Simulation summary

Ta₂O₅ (Pmmn, No. 59), Al_Ta center, 6.25% Al by r²SCAN (remark: doubtful: the moment doesn't fit the electron count, so bands are partly filled on this k-mesh) -> net spin moment of the cell 1.548 μB, largest spin moment on one atom 0.888 μB
NaCaCoH6 (F-43m), neutral Ca vacancy, 36-atom cell by r²SCAN -> net spin moment of the cell 2 μB, largest spin moment on one atom 0.577 μB
Ba₃Ti₂PbO₉ (P3̄m1, No. 164), N_O center (next to 2 Ti), 1 in 18 by HSE -> net spin moment of the cell 1 μB, largest spin moment on one atom 0.784 μB
CsO4Br (I41/amd), neutral Br vacancy, 24-atom cell by PBEsol+D3(BJ) (remark: doubtful: the cell isn't fully relaxed) -> net spin moment of the cell 1.074 μB, largest spin moment on one atom 0.281 μB
Hf₂Zr₃CrN₆ (P3̄m1, No. 164), Mo_Hf center, 1 in 6 by HSE (remark: doubtful) -> net spin moment of the cell 8.447 μB
chalcopyrite CdGeAs₂ (I4̄2d, No. 122), Fe_Ge center, 1 in 8 by GGA-PBEsol (remark: doubtful: the moment doesn't fit the electron count, so bands are partly filled on this k-mesh) -> net spin moment of the cell 1.653 μB, largest spin moment on one atom 1.381 μB
fergusonite LaNbO₄, P_O center (site 2 of 2), 1 in 16 by PBEsol+SOC -> net spin moment of the cell 0.997 μB, largest spin moment on one atom 0.267 μB, largest orbital moment on one atom, in size 0.001 μB
Mg3BN3 (P63/mmc), As substituting for Mg (4-fold site), 1 in 18 by GGA-PBEsol (remark: doubtful: the moment doesn't fit the electron count, so bands are partly filled on this k-mesh) -> net spin moment of the cell 0.875 μB, largest spin moment on one atom 0.101 μB
CrSeBr, Sb_Se center in a sheet, 1 in 12 by r2SCAN+rVV10 -> net spin moment of the cell 37 μB, largest spin moment on one atom 3.227 μB
ordered CdS₀.₃₇₅Se₀.₆₂₅ (P3m1, No. 156), As_Se center (site 2 of 5), 1 in 15 by r²SCAN (remark: doubtful: the moment doesn't fit the electron count, so bands are partly filled on this k-mesh) -> net spin moment of the cell 0.556 μB, largest spin moment on one atom 0.184 μB
K₂CdSn (Cmcm, No. 63), neutral Snᵢ center, 32-atom cell by vdW-DF2 -> net spin moment of the cell 0.000 μB, largest spin moment on one atom 0.000 μB
hexagonal WO₃ (P6/mmm, No. 191), Hf_W center, 11.1% Hf by r²SCAN -> net spin moment of the cell 2 μB, largest spin moment on one atom 0.265 μB